Simulation summary

formula; symmetry; method; result
Cl2 Ir1 P1; #156; r²SCAN shifted to the HSE06 gap + spin-orbit coupling; "n(E ⊥ c) at 589 nm 2.77; refractive index at 589 nm for light polarized along c 2.53"
Li1 O6 Os1 Sr3; #167; r²SCAN; net magnetization 0.00 μB/atom
Ga2 I6 Sn1; #146; HSE06; calculated VBM–CBM gap 2.63 eV
Sc6Pd5Pt; Immm; r²SCAN; atomic volume 17.8 Å^3/atom